Computed values

Q: What does DFT-r2SCAN give for a neutral C self-interstitial in hexagonal HfZrCTe (P6<sub>3</sub>mc) (supercell of 32 atoms)?
A: The N(E) within ~0.4 eV of E<sub>F</sub> is 0.277 states/eV per atom.

Q: What does mBEEF give for Cd replacing In (site 1 of 2) in tetragonal PtPd<sub>12</sub>In<sub>3</sub> (P4/mmm) (1 of 6 replaced)?
A: The substitution energy is 0.93 eV.

Task: estimate the LC-ωPBE result for SrPbZr3O8 (Cm).
Answer: atomic volume 15.6 Å³/atom

Task: estimate the DFT-HSE06 result for La4Al3InSe8 (Cm).
Answer: atomic volume 25.1 Å³/atom

Task: estimate the DFT-HSE06 result for a (001)-oriented surface of tetragonal ScW (P4/nmm) (15.0 Å thick film).
Answer: calculated E<sub>gap</sub> 0.00 eV

Task: estimate the DFT-PBEsol result for Mn replacing Ta in Ta<sub>2</sub>GaC MAX phase (1 of 16 replaced).
Answer: substitution energy 1.39 eV

Task: estimate the DFT-PBEsol result for a (110)-oriented surface of cubic HfCoNiIn (F-43m) (4.4 Å thick film).
Answer: net spin moment 0.00 μ_B/atom

Task: estimate the DFT (LDA) result for a neutral O interstitial in InAl5As6 (P1) (36-atom cell, from the pure elements) (remark: doubtful: it includes the strain energy of another functional's geometry).
Answer: formation energy -2.20 eV

Q: What does DFT-PBEsol give for the (11-20) surface of ScInSe2 (R-3m) (7.7 Å film)?
A: The surface formation energy is 0.57 J/m².

Task: estimate the DFT (LDA) result for the (100) surface of Ir2Zn2B (P4/mbm) (8.5 Å film) (remark: doubtful: it includes the strain energy of another functional's geometry).
Answer: surface formation energy 3.19 J/m²

Q: What does BEEF-vdW give for monoclinic ordered Zn<sub>0.5</sub>Cd<sub>0.3</sub>Hg<sub>0.2</sub>Se<sub>0.2</sub>Te<sub>0.8</sub> (Pm) (remark: doubtful: it includes the strain energy of another functional's geometry)?
A: The mixing enthalpy with respect to R3m Cd<sub>4</sub>HgSeTe<sub>4</sub> and R3m Zn<sub>4</sub>HgSeTe<sub>4</sub> is 4.166 meV/atom.

Task: estimate the HSE12 result for a (0001)-oriented surface of hexagonal VSn<sub>2</sub> (P6<sub>2</sub>22) (7.3 Å thick film).
Answer: N(E) within ~0.2 eV of E<sub>F</sub> 0.371 states/eV per atom, spin polarization around the Fermi energy -35.13 % and largest local spin magnetic moment μ<sub>spin</sub> 2.778 Bohr magnetons